DFT results

Al<sub>2</sub>Se<sub>5</sub> (C2/m)
functional: r2SCAN+rVV10 shifted to the HSE06 gap
calculated absorption edge offset above E<sub>g</sub>: 0.51 eV
E<sub>onset</sub> (direct absorption, α = 10/μm): 2.76 eV
absorption coefficient at 589 nm from direct transitions: 0.00 per μm
limiting efficiency of a 0.5-micrometre-thick solar cell based on the direct absorption spectrum: 10.2 %